1. interstitial hydrogen in amorphous indium gallium zinc oxide (In:Ga:Zn = 3:2:1), Fermi level at the conduction band minimum, against ½H2: HISS (remark: a learned potential made the glass; the activation energy is too high, to judge by measurements) std. dev. over samples of the combined lowest formation energy and long-range migration barrier, charge +1 0.09 eV